Computed values

gas-phase dissociative electron attachment e⁻ + Ru(CO)4(NMe3) → Ru(CO)3(NMe3)⁻ + CO by r2SCAN-D4//ωB97X-D3(BJ) (remark: not checked against measurements) => thermochemical onset at 0 K 0.47 eV
gas-phase dissociative ionization e⁻ + V(OMe)2 → V(OMe)⁺ + OCH3 + 2 e⁻ by ωB97M-V//ωB97X-D3(BJ) (remark: not checked against measurements) => thermochemical onset at 0 K 11.13 eV
ionizing electron–TaF(OH) collision in the gas phase that yields the TaF cation, a neutral OH fragment and 2 free electrons by CCSD(T)//ωB97X-D3(BJ) (remark: not checked against measurements; a ground state's spin is unsure) => thermochemical onset at 0 K 13.11 eV
gas-phase dissociative electron attachment e⁻ + NiCpF → NiF⁻ + Cp by ωB97M-V//ωB97X-D3(BJ) (remark: not checked against measurements; a ground state's spin is unsure; an electronic state is unsure) => thermochemical onset at 0 K 2.13 eV
gas-phase dissociative ionization e⁻ + Si(nBu)Cl2 → Si(nBu)Cl⁺ + Cl + 2 e⁻ by PBE0-D3(BJ)//ωB97X-D3(BJ) (remark: not checked against measurements) => thermochemical onset at 0 K 11.21 eV
the gas-phase ion-pair formation e⁻ + InMe2(iPr) → InMe(iPr)⁺ + CH3⁻ + e⁻ by PBE0-D3(BJ)//ωB97X-D3(BJ) (remark: not checked against measurements) => thermochemical onset at 0 K 8.29 eV
electron-impact dissociative attachment of AlOI gas forming AlO and I⁻ by r2SCAN-D4//ωB97X-D3(BJ) (remark: not checked against measurements) => thermochemical onset at 0 K -0.06 eV
gas-phase dissociative ionization e⁻ + GeMe(CF3) → GeMe⁺ + CF3 + 2 e⁻ by ωB97M-V//ωB97X-D3(BJ) (remark: not checked against measurements) => thermochemical onset at 0 K 9.75 eV
RhCl2⁻ formation by electron attachment to gas-phase RhHCl2 with loss of a neutral hydrogen atom by PBE0-D3(BJ)//ωB97X-D3(BJ) (remark: not checked against measurements; a ground state's spin is unsure) => thermochemical onset at 0 K -0.91 eV
OH⁻ formation from Nb(OH)3 by gas-phase DEA with loss of neutral Nb(OH)2 by B2GP-PLYP-D3(BJ)//ωB97X-D3(BJ) (remark: not checked against measurements; a ground state's spin is unsure) => thermochemical onset at 0 K 2.80 eV
gas-phase electron-impact dissociative ionization e + CHI$_3$ → CI$_3$⁺ + H + 2e by B2GP-PLYP-D3(BJ)//ωB97X-D3(BJ) (remark: this method's mean absolute error is over its lab check's limit) => thermochemical onset at 0 K 11.14 eV
dissociative (e,2e) reaction of gas-phase InF(NH$_2$)$_2$ leading to neutral In(NH$_2$)$_2$ and the F⁺ ion by CCSD(T)//ωB97X-D3(BJ) (remark: not checked against measurements) => thermochemical onset at 0 K 22.28 eV
the gas-phase dissociative electron attachment e⁻ + InMe(OH) → In(OH) + CH3⁻ by ωB97M-V//ωB97X-D3(BJ) (remark: not checked against measurements) => thermochemical onset at 0 K 0.61 eV
the gas-phase dissociative ionization e⁻ + guan → (CH3)2NCNCH(CH3)2 + NiPr⁺ (rearranged) + 2 e⁻, parent molecule: the neutral radical of the N,N'-diisopropyl-2-dimethylamidoguanidinato ligand by B2GP-PLYP-D3(BJ)//ωB97X-D3(BJ) (remark: not checked against measurements) => thermochemical onset at 0 K 9.52 eV
the gas-phase ion-pair formation e⁻ + HfCl3(OMe) → HfCl2(OMe)⁺ + Cl⁻ + e⁻ by r2SCAN-D4//ωB97X-D3(BJ) (remark: not checked against measurements) => thermochemical onset at 0 K 8.85 eV
gas-phase ion-pair formation e⁻ + AlF3(PMe3) → AlF2(PMe3)⁺ + F⁻ + e⁻ by PBE0-D3(BJ)//ωB97X-D3(BJ) (remark: not checked against measurements) => thermochemical onset at 0 K 9.24 eV
gas-phase dissociative electron attachment e⁻ + MoCp2Cl2 → MoCp2Cl + Cl⁻ by ωB97M-V//ωB97X-D3(BJ) (remark: not checked against measurements) => thermochemical onset at 0 K -0.76 eV
gas-phase dissociative attachment (e + COBr$_2$ → Br + COBr⁻, anion made up of weakly associated fragments) by PBE0-D3(BJ)//ωB97X-D3(BJ) (remark: not checked against measurements) => thermochemical onset at 0 K -0.70 eV
gas-phase dissociative electron attachment e⁻ + Sn(CH2tBu)Cl3 → Sn(CH2tBu)Cl2 + Cl⁻ by r2SCAN-D4//ωB97X-D3(BJ) (remark: not checked against measurements) => thermochemical onset at 0 K 0.09 eV
dissociative electron attachment to gas-phase Sb(SH) giving SH⁻ and Sb by PBE0-D3(BJ)//ωB97X-D3(BJ) (remark: not checked against measurements) => thermochemical onset at 0 K 0.26 eV
electron-impact dissociative attachment of HfF$_4$(C$_2$H$_4$) gas forming HfF$_3$(C$_2$H$_4$) and F⁻ by PBE0-D3(BJ)//ωB97X-D3(BJ) (remark: not checked against measurements) => thermochemical onset at 0 K 2.59 eV
the gas-phase ion-pair formation e⁻ + TiHF3 → TiF3⁺ + H⁻ + e⁻ by PBE0-D3(BJ)//ωB97X-D3(BJ) (remark: not checked against measurements) => thermochemical onset at 0 K 11.04 eV
the gas-phase dissociative electron attachment e⁻ + C2H3F → CHF=CH⁻ + H, parent molecule: fluoroethylene by PBE0-D3(BJ)//ωB97X-D3(BJ) (remark: not checked against measurements) => thermochemical onset at 0 K 3.37 eV
gas-phase dissociative electron attachment e⁻ + TiMeF3 → TiF3 + CH3⁻ by r2SCAN-D4//ωB97X-D3(BJ) (remark: not checked against measurements) => thermochemical onset at 0 K 2.66 eV
electron-impact dissociative attachment of RhOI gas forming RhI and O⁻ by B2GP-PLYP-D3(BJ)//ωB97X-D3(BJ) (remark: not checked against measurements) => thermochemical onset at 0 K 2.65 eV
gas-phase ion-pair formation e⁻ + nHexNH2 → NH2CH2CH2CH2CH2⁺ (rearranged) + C2H5⁻ + e⁻, parent molecule: hexylamine by ωB97M-V//ωB97X-D3(BJ) (remark: not checked against measurements) => thermochemical onset at 0 K 9.06 eV
gas-phase dissociative electron attachment e⁻ + GeCl3(NEtMe) → GeCl2(NEtMe) + Cl⁻ by B2GP-PLYP-D3(BJ)//ωB97X-D3(BJ) (remark: not checked against measurements) => thermochemical onset at 0 K 0.25 eV
gas-phase dissociative attachment (e + Sb(CF$_3$)$_2$ → CF$_3$ + Sb(CF$_3$)⁻) by r2SCAN-D4//ωB97X-D3(BJ) (remark: not checked against measurements) => thermochemical onset at 0 K 0.26 eV
the gas-phase dissociative ionization e⁻ + GeH2(tBu) → GeH(tBu) + H⁺ + 2 e⁻ by PBE0-D3(BJ)//ωB97X-D3(BJ) (remark: not checked against measurements) => thermochemical onset at 0 K 16.07 eV
the gas-phase dissociative electron attachment e⁻ + TaF(OH) → Ta(OH)⁻ + F by PBE0-D3(BJ)//ωB97X-D3(BJ) (remark: not checked against measurements; a ground state's spin is unsure) => thermochemical onset at 0 K 6.18 eV
gas-phase dissociative electron attachment e⁻ + ZnMe(iPr) → Zn(iPr) + CH3⁻ by PBE0-D3(BJ)//ωB97X-D3(BJ) (remark: not checked against measurements) => thermochemical onset at 0 K 2.96 eV
the gas-phase dissociative ionization e⁻ + InMe(SMe) → In(SMe) + CH3⁺ + 2 e⁻ by CCSD(T)//ωB97X-D3(BJ) (remark: not checked against measurements) => thermochemical onset at 0 K 10.63 eV